Relaxed structures from a DFT study of interstitial F at the coincidence interface of tetragonal MoSi2(110) with O-terminated α-quartz SiO2(0001)

They can include metastable forms and reference structures, such as a clean host or a free molecule. Learned potentials proposed many of the starting structures, and made any amorphous part.

A slab (Mo47O84Si129, net moment 2.1 μB), relaxed in r2SCAN with the first 48 atoms held:
260
Lattice="13.5521 0 0 6.7438 11.755 0 0 0 35.76" pbc="T T F"
Si 11.735 5.017 15.068
Si 16.52 6.663 15.313
Si 7.005 3.799 15.428
Si 12.997 10.16 15.391
Si 10.858 0.272 15.528
Si 2.146 1.629 15.549
O 11.549 3.495 15.582
Si 7.978 8.313 15.636
O 16.354 5.294 16.173
O 13.618 8.91 16.209
O 2.365 0.235 16.319
O 11.591 6.006 16.345
O 16.378 7.924 16.29
O 7.434 2.557 16.372
O 6.739 5.064 16.422
O 17.234 10.795 16.534
O 12.468 11.173 16.567
O 11.331 1.356 16.683
O 1.94 2.75 16.739
O 8.478 7.139 16.692
O 7.2 9.367 16.652
Si 11.523 3.014 17.177
Si 16.282 5.297 17.862
Si 13.972 9.064 17.891
Si 16.12 10.508 17.946
Si 11.7 5.409 17.984
Si 7.162 2.565 18.054
Si 7.144 5.148 18.103
Si 9.457 6.569 18.131
Si 7.121 10.484 18.069
Si 11.685 10.558 18.084
Mo 9.457 11.721 18.245
Si 2.705 2.8 18.276
Mo 13.926 4.008 18.313
Mo 7.139 7.89 18.349
Mo 16.287 7.909 18.286
Mo 18.447 11.67 18.331
Mo 7.171 0.005 18.384
Mo 4.936 3.928 18.43
Mo 9.439 3.941 18.351
Si 13.987 6.564 18.393
Mo 11.673 7.933 18.424
Si 9.317 1.348 18.528
Si 4.974 1.372 18.454
Si 4.962 6.47 18.463
Si 9.544 9.224 18.472
Si 18.451 9.164 18.571
Si 13.327 1.708 18.715
O 4.019 2.941 6.503
O 4.985 1.685 6.69
O 5.431 7.739 6.85
O 13.776 0.627 6.863
O 8.921 5.31 6.885
O 11.012 8.505 6.966
O 15.116 11.377 7.11
O 15.074 5.351 7.188
O 7.623 11.17 7.709
Si 4.432 2.478 7.996
O 8.366 6.204 8.11
O 17.594 9.545 8.065
O 11.449 7.615 8.238
O 15.632 4.367 8.335
Si 5.093 8.265 8.332
Si 9.085 4.777 8.403
O 16.234 9.177 8.429
Si 13.543 0.547 8.461
Si 10.577 8.976 8.453
Si 15.375 10.637 8.485
Si 14.6 5.572 8.723
O 5.465 3.341 8.872
O 3.415 1.701 8.965
O 8.159 3.586 8.964
O 9.074 8.892 8.959
O 12.117 0.213 9.079
O 10.514 4.704 9.113
O 6.394 8.837 9.108
O 13.12 5.209 9.179
O 11.343 10.196 9.184
O 4.345 7.21 9.311
O 14.04 10.127 9.264
O 14.306 1.577 9.437
O 16.224 11.611 9.483
O 15.195 6.769 9.618
Si 6.766 3.547 9.797
Si 7.782 8.754 9.907
Si 11.768 5.09 10.046
Si 2.238 1.771 10.059
Si 12.686 10.221 10.106
Si 10.922 0.047 10.152
Si 16.657 7.013 10.31
O 6.63 4.958 10.57
O 7.83 7.362 10.731
O 6.85 2.326 10.846
O 2.297 3.209 10.777
O 11.477 6.481 10.828
O 7.869 9.999 10.948
O 10.852 1.416 11.002
O 12.665 11.581 10.989
O 2.452 0.578 11.139
O 11.972 3.876 11.103
O 3.409 5.646 11.136
O 12.58 8.935 11.085
O 17.997 10.537 11.127
O 16.549 8.272 11.333
Si 7.287 6.073 11.529
Si 6.498 1.088 11.808
Si 2.72 4.363 11.815
Si 12.04 7.62 11.831
Si 11.323 2.638 11.919
Si 8.499 11.106 11.93
Si 17.296 9.47 12.122
O 8.595 5.43 12.246
O 14.879 4.824 12.499
O 7.881 0.681 12.562
O 6.133 6.499 12.576
O 13.292 7.013 12.645
O 10.002 3.186 12.688
O 3.798 3.754 12.844
O 10.804 8.071 12.795
O 7.25 11.661 12.803
O 5.362 1.56 12.874
O 12.452 2.075 12.943
O 9.65 10.47 12.883
O 16.197 10.279 13.005
O 18.444 8.818 13.079
Si 9.337 4.508 13.334
Si 14.186 5.938 13.437
Si 15.329 11.479 13.646
Si 13.248 0.925 13.744
Si 4.568 2.669 13.743
Si 5.538 7.472 13.714
Si 10.365 9.306 13.743
O 10.549 5.352 14.017
O 15.357 6.734 14.197
O 8.23 4.089 14.431
O 13.206 5.149 14.447
O 11.713 9.812 14.478
O 14.146 10.862 14.54
O 12.171 0.049 14.615
O 9.581 0.608 14.608
O 4.424 6.691 14.581
O 6.829 7.838 14.638
O 14.325 1.654 14.709
O 3.458 1.943 14.671
O 5.637 3.469 14.653
O 9.279 8.84 14.869
Mo 1.566 1.971 20.506
Si 8.337 3.291 20.512
Si 12.809 3.394 20.527
Si 6.068 4.568 20.538
Si 10.569 4.591 20.459
Si 15.075 4.617 20.499
Si 10.585 7.223 20.546
Si 15.121 7.238 20.524
Si 8.281 8.504 20.545
Si 12.828 8.549 20.522
Si 8.318 11.129 20.506
Si 12.836 11.111 20.517
Si 17.315 11.126 20.5
Si 8.298 0.642 20.622
Si 3.797 0.654 20.558
Mo 6.053 1.976 20.628
Mo 10.597 1.962 20.605
Si 3.816 3.316 20.572
Mo 3.803 5.922 20.615
Mo 8.32 5.918 20.553
Mo 12.836 5.935 20.569
Si 6.079 7.208 20.584
Si 17.302 8.514 20.63
Mo 6.065 9.821 20.63
Mo 10.553 9.838 20.639
Mo 15.093 9.82 20.627
Si 12.835 0.569 20.684
Mo 2.672 0.046 22.844
Si 4.952 1.333 22.815
Si 9.479 1.338 22.816
Si 13.989 1.353 22.832
Si 2.667 2.639 22.794
Si 7.191 2.63 22.837
Si 11.703 2.64 22.844
Mo 4.932 3.944 22.838
Mo 9.453 3.939 22.817
Mo 13.964 3.94 22.793
Si 7.202 5.255 22.796
Si 11.71 5.261 22.793
Si 16.227 5.257 22.815
Si 9.427 6.548 22.778
Si 4.92 6.553 22.805
Si 13.948 6.567 22.773
Mo 11.7 7.866 22.833
Si 9.442 9.177 22.819
Si 13.963 9.182 22.807
Si 18.485 9.177 22.84
Si 16.203 10.471 22.826
Mo 7.206 0.028 22.87
Mo 11.721 0.03 22.863
Mo 7.183 7.863 22.851
Mo 16.219 7.862 22.857
Si 7.182 10.463 22.861
Si 11.699 10.478 22.851
Si 10.556 4.594 25.046
Si 15.069 4.603 25.018
Si 3.786 0.658 25.088
Si 8.329 0.681 25.144
Si 12.83 0.668 25.102
Mo 1.556 2.009 25.07
Mo 6.064 1.97 25.106
Mo 10.598 2.006 25.134
Si 3.819 3.292 25.121
Si 8.331 3.295 25.072
Si 6.03 4.571 25.081
Mo 3.796 5.912 25.064
Mo 8.314 5.892 25.068
Mo 12.845 5.905 25.057
Si 6.073 7.211 25.102
Si 10.59 7.228 25.059
Si 15.096 7.24 25.061
Si 8.31 8.492 25.118
Si 12.823 8.527 25.112
Si 17.353 8.521 25.113
Mo 6.054 9.819 25.096
Mo 10.557 9.822 25.078
Mo 15.086 9.834 25.089
Si 8.3 11.126 25.131
Si 12.829 11.138 25.148
Si 17.343 11.133 25.146
Si 12.81 3.291 25.156
Si 13.915 1.535 27.209
Si 11.653 5.257 27.215
Si 16.179 5.349 27.174
Mo 2.599 -0.001 27.306
Mo 11.763 0.068 27.307
Si 4.855 1.248 27.334
Si 7.214 2.674 27.3
Mo 4.897 3.877 27.338
Mo 9.469 3.984 27.276
Mo 13.95 4.046 27.295
Si 7.148 5.168 27.271
Si 5.019 6.485 27.345
Si 9.505 6.596 27.279
Si 13.951 6.672 27.327
Mo 7.197 7.748 27.306
Mo 11.717 7.839 27.258
Mo 16.229 7.866 27.323
Mo 7.196 0.068 27.356
Si 9.537 1.373 27.443
Si 2.675 2.541 27.387
Si 9.497 9.151 27.378
Si 14.016 9.234 27.389
Si 18.495 9.166 27.415
Si 7.166 10.238 27.382
Si 11.631 10.421 27.369
Si 16.184 10.492 27.365
Mo 11.717 2.709 27.843
Si 0.459 0.127 29.018
Si 8.345 5.85 29.148
Si 6.142 1.838 29.179
Si 2.601 4.119 29.164
Si 12.901 5.563 29.217
Mo 17.111 6.404 29.204

A slab (Mo47O84Si129, net moment 2.1 μB), relaxed in r2SCAN with the first 48 atoms held:
260
Lattice="13.5521 0 0 6.7438 11.755 0 0 0 35.76" pbc="T T F"
Si 11.735 5.017 15.068
Si 16.52 6.663 15.313
Si 7.005 3.799 15.428
Si 12.997 10.16 15.391
Si 10.858 0.272 15.528
Si 2.146 1.629 15.549
O 11.549 3.495 15.582
Si 7.978 8.313 15.636
O 16.354 5.294 16.173
O 13.618 8.91 16.209
O 2.365 0.235 16.319
O 11.591 6.006 16.345
O 16.378 7.924 16.29
O 7.434 2.557 16.372
O 6.739 5.064 16.422
O 17.234 10.795 16.534
O 12.468 11.173 16.567
O 11.331 1.356 16.683
O 1.94 2.75 16.739
O 8.478 7.139 16.692
O 7.2 9.367 16.652
Si 11.523 3.014 17.177
Si 16.282 5.297 17.862
Si 13.972 9.064 17.891
Si 16.12 10.508 17.946
Si 11.7 5.409 17.984
Si 7.162 2.565 18.054
Si 7.144 5.148 18.103
Si 9.457 6.569 18.131
Si 7.121 10.484 18.069
Si 11.685 10.558 18.084
Mo 9.457 11.721 18.245
Si 2.705 2.8 18.276
Mo 13.926 4.008 18.313
Mo 7.139 7.89 18.349
Mo 16.287 7.909 18.286
Mo 18.447 11.67 18.331
Mo 7.171 0.005 18.384
Mo 4.936 3.928 18.43
Mo 9.439 3.941 18.351
Si 13.987 6.564 18.393
Mo 11.673 7.933 18.424
Si 9.317 1.348 18.528
Si 4.974 1.372 18.454
Si 4.962 6.47 18.463
Si 9.544 9.224 18.472
Si 18.451 9.164 18.571
Si 13.327 1.708 18.715
O 4.014 2.942 6.503
O 4.982 1.686 6.688
O 13.773 0.626 6.861
O 8.918 5.309 6.885
O 5.431 7.74 6.85
O 11.011 8.505 6.966
O 15.116 11.378 7.11
O 15.075 5.351 7.188
O 7.621 11.17 7.707
Si 4.432 2.48 7.995
O 8.367 6.204 8.111
O 17.594 9.546 8.065
O 11.449 7.615 8.238
O 15.634 4.368 8.335
Si 5.093 8.266 8.333
Si 9.086 4.777 8.403
O 16.235 9.177 8.429
Si 13.544 0.548 8.459
Si 10.577 8.976 8.452
Si 15.376 10.638 8.485
Si 14.602 5.573 8.723
O 5.467 3.345 8.867
O 3.418 1.703 8.966
O 8.162 3.587 8.968
O 9.074 8.893 8.959
O 12.119 0.215 9.081
O 10.517 4.704 9.109
O 6.395 8.84 9.109
O 13.122 5.21 9.181
O 11.344 10.197 9.183
O 4.346 7.211 9.312
O 14.041 10.128 9.264
O 14.308 1.578 9.433
O 16.226 11.611 9.483
O 15.197 6.77 9.617
Si 6.766 3.546 9.796
Si 7.782 8.753 9.907
Si 11.769 5.09 10.046
Si 2.24 1.772 10.059
Si 12.686 10.219 10.106
Si 10.923 0.046 10.152
Si 16.657 7.014 10.311
O 6.628 4.956 10.574
O 7.829 7.359 10.728
O 6.846 2.322 10.841
O 2.297 3.209 10.778
O 11.476 6.478 10.829
O 10.851 1.414 11.004
O 7.87 9.996 10.951
O 12.665 11.577 10.993
O 2.45 0.577 11.138
O 11.972 3.873 11.101
O 3.409 5.646 11.136
O 12.58 8.932 11.082
O 17.999 10.536 11.126
O 16.549 8.271 11.334
Si 7.286 6.073 11.529
Si 6.496 1.087 11.808
Si 2.719 4.363 11.815
Si 12.039 7.619 11.83
Si 11.323 2.638 11.919
Si 8.499 11.106 11.93
Si 17.296 9.471 12.123
O 8.593 5.432 12.247
O 14.877 4.825 12.499
O 7.88 0.684 12.563
O 6.131 6.503 12.574
O 13.29 7.013 12.646
O 10.002 3.188 12.687
O 3.796 3.755 12.846
O 10.803 8.073 12.793
O 7.25 11.661 12.802
O 5.36 1.561 12.873
O 12.452 2.076 12.944
O 9.65 10.472 12.885
O 16.196 10.282 13.003
O 18.442 8.82 13.082
Si 9.336 4.509 13.335
Si 14.186 5.938 13.437
Si 15.328 11.48 13.646
Si 13.248 0.926 13.744
Si 4.567 2.67 13.743
Si 5.538 7.473 13.715
Si 10.365 9.306 13.742
O 10.549 5.353 14.018
O 15.357 6.734 14.196
O 8.231 4.089 14.432
O 13.206 5.149 14.447
O 11.714 9.811 14.478
O 14.146 10.862 14.539
O 12.171 0.049 14.614
O 9.581 0.608 14.608
O 4.425 6.691 14.582
O 6.829 7.838 14.638
O 14.325 1.653 14.709
O 3.458 1.943 14.672
O 5.637 3.469 14.653
O 9.279 8.84 14.869
Mo 1.565 1.972 20.508
Si 8.335 3.289 20.512
Si 12.808 3.392 20.528
Si 6.067 4.568 20.537
Si 10.568 4.59 20.457
Si 15.074 4.616 20.499
Mo 8.32 5.916 20.547
Si 10.584 7.225 20.542
Si 15.122 7.24 20.517
Si 8.28 8.507 20.549
Si 12.828 8.552 20.519
Si 8.317 11.13 20.509
Si 12.837 11.113 20.518
Si 17.316 11.129 20.505
Si 8.298 0.642 20.624
Si 3.796 0.654 20.562
Mo 6.053 1.974 20.634
Mo 10.595 1.962 20.607
Si 3.814 3.316 20.572
Mo 3.803 5.923 20.616
Mo 12.834 5.934 20.564
Si 6.08 7.21 20.583
Si 17.303 8.517 20.621
Mo 6.067 9.824 20.627
Mo 10.554 9.838 20.64
Mo 15.094 9.824 20.628
Si 12.834 0.57 20.69
Mo 2.674 0.047 22.848
Si 4.95 1.334 22.824
Si 9.478 1.34 22.817
Si 13.988 1.352 22.84
Si 2.664 2.636 22.798
Si 7.188 2.63 22.845
Mo 4.93 3.944 22.837
Mo 9.449 3.937 22.816
Mo 13.961 3.94 22.793
Si 7.201 5.258 22.788
Si 11.703 5.257 22.779
Si 16.225 5.256 22.809
Si 9.424 6.549 22.769
Si 4.929 6.56 22.804
Si 13.942 6.564 22.756
Mo 7.186 7.859 22.847
Mo 11.701 7.87 22.827
Mo 16.223 7.87 22.843
Si 9.44 9.181 22.821
Si 13.966 9.187 22.804
Si 18.49 9.18 22.823
Si 16.206 10.475 22.835
Mo 7.209 0.028 22.882
Mo 11.716 0.036 22.872
Si 11.701 2.637 22.853
Si 7.181 10.462 22.883
Si 11.696 10.483 22.854
Si 10.552 4.598 25.04
Si 15.064 4.602 25.026
Mo 3.803 5.907 25.043
Mo 12.832 5.908 25.036
Si 10.6 7.232 25.036
Si 15.087 7.23 24.98
Si 3.779 0.665 25.105
Si 12.833 0.677 25.121
Mo 1.549 2.019 25.08
Mo 6.05 1.981 25.123
Si 3.807 3.294 25.125
Si 8.321 3.296 25.078
Si 6.023 4.583 25.054
Mo 8.317 5.894 25.053
Si 8.309 8.492 25.13
Si 12.823 8.53 25.101
Si 17.382 8.526 25.066
Mo 6.071 9.829 25.06
Mo 10.565 9.822 25.087
Mo 15.08 9.837 25.116
Si 8.297 11.128 25.135
Si 8.329 0.68 25.16
Mo 10.595 2.018 25.154
Si 12.816 3.301 25.174
Si 6.067 7.237 25.16
Si 12.824 11.146 25.164
Si 17.369 11.11 25.19
Si 16.197 5.351 27.143
Si 7.124 5.139 27.205
Si 11.654 5.231 27.211
Si 9.513 6.609 27.198
Si 14 6.681 27.196
Mo 16.184 7.865 27.204
Si 13.965 1.548 27.259
Si 7.189 2.668 27.333
Mo 4.879 3.91 27.34
Mo 9.439 4.016 27.289
Mo 13.949 4.084 27.332
Mo 11.748 7.825 27.286
Si 7.114 10.2 27.297
Mo 9.32 11.751 27.314
Mo 7.183 0.084 27.364
Mo 11.752 0.159 27.359
Si 4.838 1.251 27.383
Si 2.666 2.56 27.414
Si 4.987 6.547 27.406
Mo 7.292 7.676 27.378
Si 9.498 9.172 27.387
Si 13.978 9.256 27.429
Si 11.618 10.437 27.385
Si 16.206 10.607 27.397
Si 9.467 1.419 27.483
Mo 11.694 2.656 27.756
Si 0.397 0.007 28.996
Si 8.345 5.848 29.08
Si 12.85 5.901 29.133
Si 6.058 1.952 29.226
Si 2.598 4.218 29.167
Mo 16.893 6.662 29.211
Si 15.813 9.148 29.32
